DFT results

crystal, case, functional, remark, optical permittivity along a, optical permittivity along b, optical permittivity along c
anatase TiO2 with 2 Al for Ti and 1 Mo for Ti in 8 formula units, "lowest arrangement found, stress-free, space group Cm, the ideal anatase cell's axes a ≤ b", DFT-LDA, the same calculation in PBEsol on the r2SCAN+rVV10 structure missed its lab check, 5.97, 5.96, 5.73
perovskite-type SrTiO3 in which barium replaces 1 of the strontium atoms in 8 formula units, "stress-free, space group P1, pseudocubic axes a ≤ b ≤ c", DFT-LDA, the same calculation in PBEsol on the r2SCAN+rVV10 structure missed its lab check, 6.36, 6.35, 6.39
CaTiO3 crystallized in a perovskite lattice, "coherently strained (111) film, biaxial ε∥ = -2%, P21/c symmetry, referred to pseudocubic axes with c ≥ b ≥ a", PBEsol on r2SCAN+rVV10 geometries, this method missed its lab check, 6.27, 6.25, 6.25
perovskite-type CaTiO3 in which hafnium replaces 3 of the titanium atoms in 8 formula units, "stress-free P1 structure, one SQS configuration, axes of the pseudocubic cell with a ≤ b ≤ c", DFT-LDA, the same calculation in PBEsol on the r2SCAN+rVV10 structure missed its lab check, 5.42, 5.45, 5.42
Si-substituted rutile TiO2 (3 Si_Ti per 8-f.u. cell), "one quasi-random cell, stress-free, space group P-1, the ideal rutile cell's axes a ≤ b", DFT (PBEsol), the same calculation in PBEsol on the r2SCAN+rVV10 structure missed its lab check; functionals give different space groups, 5.65, 5.62, 6.65
perovskite SrTiO3 with 3 Y for Sr and 3 Al for Ti in 8 formula units, "one quasi-random cell, stress-free, space group P1, pseudocubic axes a ≤ b ≤ c", DFT (PBEsol), the same calculation in PBEsol on the r2SCAN+rVV10 structure missed its lab check, 5.39, 5.39, 5.32
Nb/N co-doped SrTiO3 perovskite (1 Nb replacing Ti and 1 N replacing O per 8 f.u.), "most favorable arrangement found, cell and ions relaxed, space group P1, referred to pseudo-cubic axes a ≤ b ≤ c", DFT (PBEsol), the same calculation in PBEsol on the r2SCAN+rVV10 structure missed its lab check, 6.18, 6.11, 6.30
BaZrO3 crystallized in a perovskite lattice, "coherently strained (111) film, biaxial ε∥ = +2%, R-3c symmetry, referred to pseudocubic axes with c ≥ b ≥ a", PBEsol on r2SCAN+rVV10 geometries, this method missed its lab check, 4.95, 4.95, 4.95
perovskite LaScO3, "(001) film at -1% biaxial strain, space group P21/m, pseudocubic axes a ≤ b", DFT-LDA, the same calculation in PBEsol on the r2SCAN+rVV10 structure missed its lab check, 5.16, 5.01, 5.16
rutile-type TiO2 with 4 In and 4 Ta substituted on the Ti sublattice per 8-formula-unit cell, "lowest-energy config. found, stress = 0, SG P-421m, ideal rutile axes a ≤ b", DFT (PBEsol), the same calculation in PBEsol on the r2SCAN+rVV10 structure missed its lab check, 5.14, 5.14, 5.52
rutile-type TiO2 with 1 Ga and 1 Sb substituted on the Ti sublattice per 8-formula-unit cell, "stress-free orthorhombic cell (Imm2), most stable ordering examined, axes of the rutile prototype with a ≤ b", PBEsol on r2SCAN+rVV10 geometries, this method missed its lab check, 6.34, 6.34, 7.41
rutile TiO2, "(110) film at -1% biaxial strain, space group Imma, the ideal rutile cell's axes a ≤ b", DFT (PBEsol), the same calculation in PBEsol on the r2SCAN+rVV10 structure missed its lab check, 7.16, 7.16, 8.64
anatase TiO2 with 1 Sc for Ti and 1 F for O in 16 formula units, "lowest arrangement found, stress-free, space group Pmm2, the ideal anatase cell's axes a ≤ b", DFT-LDA, the same calculation in PBEsol on the r2SCAN+rVV10 structure missed its lab check, 6.41, 6.66, 6.02
perovskite SrTiO3 with 1 La for Sr and 1 Al for Ti in 4 formula units, "lowest arrangement found, (001) film clamped to the lattice of SrMoO3, space group P1, pseudocubic axes a ≤ b", PBEsol on r2SCAN+rVV10 geometries, this method missed its lab check; for one orientation of the dopants, 5.58, 5.56, 5.70
a (110) superlattice of rock-salt MgO and BeO, "3 and 1 cation planes in turn, stress-free, space group Pm, pseudocubic axes a ≤ b", DFT (PBEsol), the same calculation in PBEsol on the r2SCAN+rVV10 structure missed its lab check, 3.16, 3.16, 3.17
rutile TiO2, "(101) film strained 50% of the way to the lattice of IrO2, space group P21/c, the ideal rutile cell's axes", PBEsol on r2SCAN+rVV10 geometries, this method missed its lab check, 7.50, 7.37, 8.83
La/Al co-doped SrTiO3 perovskite (1 La replacing Sr and 1 Al replacing Ti per 4 f.u.), "lowest arrangement found, (111) film clamped to the lattice of SrRuO3, space group P1, pseudocubic axes a ≤ b ≤ c", DFT-LDA, the same calculation in PBEsol on the r2SCAN+rVV10 structure missed its lab check; for one orientation of the dopants, 5.65, 5.78, 5.74
perovskite SrTiO3 with 1 Hf for Ti in 4 formula units, "(001) film clamped to the lattice of LaNiO3, space group P4, pseudocubic axes a ≤ b", DFT-LDA, the same calculation in PBEsol on the r2SCAN+rVV10 structure missed its lab check; for one orientation of the dopants, 5.72, 5.72, 5.33
rutile-based superlattice of TiO2 and SiO2 layered parallel to the (101) plane, "alternating 2 and 2 cation planes, zero stress, space group P21/c, ideal rutile axes", DFT (PBEsol), the same calculation in PBEsol on the r2SCAN+rVV10 structure missed its lab check, 5.20, 5.41, 5.79
perovskite CaZrO3, "(001) film at +3% biaxial strain, space group Cc, pseudocubic axes a ≤ b", PBEsol on r2SCAN+rVV10 geometries, this method missed its lab check, 4.54, 4.54, 4.52
rutile-type TiO2 with 2 Sc and 2 Sb substituted on the Ti sublattice per 8-formula-unit cell, "lowest-energy config. found, stress = 0, SG C2/m, ideal rutile axes a ≤ b", PBEsol on r2SCAN+rVV10 geometries, this method missed its lab check, 5.66, 5.66, 6.35
rutile modification of TiO2, "(101) epi layer, fully strained to WO2, sp. gr. P1, a, b, c directions of the ideal rutile cell", DFT (PBEsol), the same calculation in PBEsol on the r2SCAN+rVV10 structure missed its lab check, 5.98, 6.24, 8.13
KTaO3 crystallized in a perovskite lattice, "film orientation (001), biaxial strain +1%, space group Amm2 (No. 38), pseudocubic frame with a ≤ b", PBEsol on r2SCAN+rVV10 geometries, this method missed its lab check, 5.32, 5.32, 5.41
rutile-type TiO2 with 1 Al and 1 Ta substituted on the Ti sublattice per 8-formula-unit cell, "most stable configuration found, (101)-oriented film pseudomorphic on MoO2, P1 symmetry, axes of the ideal rutile cell", PBEsol on r2SCAN+rVV10 geometries, this method missed its lab check; for one orientation of the dopants, 5.76, 5.97, 7.30